Calculated properties

We ran r2SCAN on Mg2ZnIn (#225) and found that its volume per atom is 20.0 Å³/atom.